Calculated properties

UCa2Cs3Se6 (space group C2/m, #12) | r²SCAN+rVV10 | mean electron effective mass: 7.70 m_e
TaTe4I (space group P-1, #2) | r²SCAN+rVV10 | mean electron effective mass: 0.86 m_e
ZnVO5As (space group Pnma, #62) | r2SCAN meta-GGA | mean electron effective mass: 16.00 m_e
SrYAuTe2S (space group Cmcm) | r²SCAN+rVV10 | mean electron effective mass: 0.64 m_e
PmNd2Tl3Se6 (space group C2/m, #12) | r²SCAN+rVV10 | mean electron effective mass: 0.71 m_e
C7H8Br3N (space group P2_1/c, #14) | r²SCAN+rVV10 | mean electron effective mass: 8.90 m_e
V2TlSbO8 (space group Pnma, #62) | r2SCAN meta-GGA | mean electron effective mass: 3.30 m_e
ordered MgTe0.25Se0.75 (space group R3m, #160) | r²SCAN+rVV10 | mean electron effective mass: 0.22 m_e
Bi2ScO4F (space group P4/mmm) | r2SCAN meta-GGA | mean electron effective mass: 0.29 m_e
LiAsSe2 (space group P1, #1) | r2SCAN meta-GGA | mean electron effective mass: 0.31 m_e
CrRaF6 (space group C2/m, #12) | r²SCAN+U | mean electron effective mass: 23.00 m_e
SnMnF4 (space group C2, #5) | r²SCAN+U+rVV10 | mean electron effective mass: 1.20 m_e
FeNa4Cl6F (space group F-43m, #216) | r²SCAN+U+rVV10 | mean electron effective mass: 50.00 m_e
NiBi2YO6 (space group R3, #146) | r²SCAN+U | mean electron effective mass: 16.00 m_e
T′-phase praseodymium cuprate | r2SCAN meta-GGA | mean electron effective mass: 0.80 m_e
CuTm2BaO5 (space group Pnma, #62) | r2SCAN meta-GGA | mean electron effective mass: 13.00 m_e
ZnInGaSe3S (space group P1) | r²SCAN+rVV10 | mean electron effective mass: 0.19 m_e
Rb6ICl5 (space group C2/m, #12) | r²SCAN+rVV10 | mean electron effective mass: 0.42 m_e
CsGdBeS3 (space group Cmcm) | r²SCAN+rVV10 | mean electron effective mass: 0.86 m_e
LiMnVP2O8F2 (space group P1, #1) | r²SCAN+U | mean electron effective mass: 1.80 m_e
VCdI4 (space group C2/m, #12) | r²SCAN+U+rVV10 | mean electron effective mass: 0.65 m_e
K3Cu2HP4O14 (space group P-1) | r2SCAN meta-GGA | mean electron effective mass: 22.00 m_e
topaz-type Al2GeO4F2 | r2SCAN meta-GGA | mean electron effective mass: 0.46 m_e
Tl2BaThSe4 (space group P2/m) | r²SCAN+rVV10 | mean electron effective mass: 0.96 m_e
ReYbN3 (space group C2/c, #15) | r2SCAN meta-GGA | mean electron effective mass: 1.60 m_e
Ba3Br5Cl (space group C2/c) | r²SCAN+rVV10 | mean electron effective mass: 0.77 m_e
KMg2FeAlSi3O12 (space group P1) | r²SCAN+U | mean electron effective mass: 26.00 m_e
Tl6In3Br14 (space group P3) | r²SCAN+rVV10 | mean electron effective mass: 19.00 m_e
NiV2Te2O10 (space group P-1) | r²SCAN+U | mean electron effective mass: 4.90 m_e
SnZrRa2O6 (space group Fm-3m, #225) | r2SCAN meta-GGA | mean electron effective mass: 0.47 m_e
LiCmO2 (space group P21/c) | r2SCAN meta-GGA | mean electron effective mass: 0.96 m_e
CsPdCr2O8 (space group P-3) | r2SCAN meta-GGA | mean electron effective mass: 3.90 m_e